{"formula": "Ti5O2", "sg": "C2/c, No. 15", "xc": "r2SCAN+rVV10, from the optical spectrum", "Drude plasma frequency [eV]": 1.84}
{"formula": "LiSr3In", "sg": "Cmcm, No. 63", "xc": "r2SCAN+rVV10, from the optical spectrum", "Drude plasma frequency [eV]": 2.39}
{"formula": "SrZn5", "sg": "P6/mmm, No. 191", "xc": "r2SCAN, from the optical spectrum", "Drude plasma frequency [eV]": 6.05}
{"formula": "ErNi5H6", "sg": "P3m1", "xc": "r2SCAN, from the optical spectrum", "Drude plasma frequency [eV]": 3.23}
{"formula": "MnBe2", "sg": "P6_3/mmc, No. 194", "xc": "r2SCAN, from the optical spectrum", "Drude plasma frequency [eV]": 1.79}
{"formula": "Sb3Te2", "sg": "R-3m", "xc": "r2SCAN+rVV10, from the optical spectrum", "Drude plasma frequency [eV]": 5.07}
{"formula": "ScHf3N4", "sg": "Cmmm", "xc": "r2SCAN, from the optical spectrum", "Drude plasma frequency [eV]": 7.49}
{"formula": "SbTe2Se6", "sg": "C2/m, No. 12", "xc": "r2SCAN+rVV10, from the optical spectrum", "Drude plasma frequency [eV]": 2.00}